First-principles data

MACE-MPA-0 (machine-learned potential) predicts that hexagonal CoIrV (P6_3/mmc) (-0.75% biaxial strain in the (0001) plane) has a lowest ω_opt(Γ) (< 0 if imaginary) of 100.8 cm-1.